Calculated properties

the relaxation of a second structure type (r²SCAN) run on half-Heusler ScPdBi finished: DFT band gap in the PbFCl-type structure = 0.00 eV